Simulation summary

## Ag2CuSn [No. 25], As_{Sn} (site 1 of 2), 12.5% As-doped
DFT (PBE) results
lattice parameter along the a axis: 4.672 Å
b lattice parameter: 5.999 Å
length of lattice vector c: 5.076 Å
average of the 12 shortest interatomic distances from the doping site: 2.902 Å
relative variation of the volume per atom: -0.739 %

## TlAlPSb [P3m1]
r2SCAN meta-GGA results
lattice parameter along the a axis: 4.232 Å
length of lattice vector c: 7.203 Å
density ρ: 5.709 g cm⁻³
average distance from each atom to its closest neighbor: 2.579 Å
average bond length from Sb to its 4 closest atoms: 2.748 Å

## ordered ZrS0.5Se0.5Te [No. 156], Br_{Te} (site 1 of 2), 1 of 8 replaced
PBE+D3(BJ) results
lattice parameter along the a axis: 3.711 Å
length of lattice vector c: 13.06 Å
average of the 3 shortest interatomic distances from the doping site: 2.822 Å
relative variation of the volume per atom: -0.705 %

## B3N2P [No. 44]
DFT-LDA results
lattice parameter along the a axis: 2.755 Å
b lattice parameter: 8.348 Å
length of lattice vector c: 3.918 Å
density ρ: 3.370 g cm⁻³
average distance from each atom to its closest neighbor: 1.631 Å
shortest interatomic distance: 1.584 Å